Within r2SCAN+rVV10, a short-circuited capacitor of tetragonal P4mm PbZr0.5Ti0.5O3(001) with Rh-terminated RhAl(001) electrodes (16 cation planes thick, ending in (Zr,Ti)O2 below and PbO above, ordered alloy, CsCl-type RhAl strained to fit the film, abrupt single-domain model, polarized toward the top interface) (remark: not checked against measurements; the electrode is strained by up to 5.2%) is found to have a zero-field polarization along the film normal for the mid-film geometry of 82.0 μC/cm², an electric displacement field at the center of the film of 81.2 μC/cm² and a perpendicular strain ε⊥ at the centre of the film, measured from bulk with the same in-plane lattice of -0.2 %.

a wurtzite-phase AlN(0001) film with top and bottom HfN(110) electrodes shorted together (8 cation planes thick, rock-salt HfN strained to fit the film, abrupt single-domain model) was studied in r2SCAN+rVV10 (remark: not checked against measurements), where its P⊥ (E = 0, mid-film structure, vs. layered hexagonal) equals 131.8 μC/cm², its electric displacement field at the center of the film equals 129.1 μC/cm², its perpendicular strain ε⊥ at the centre of the film, measured from bulk with the same in-plane lattice equals -0.3 % and its average out-of-plane polar cation–anion displacement in the bulk equals 0.59 angstrom.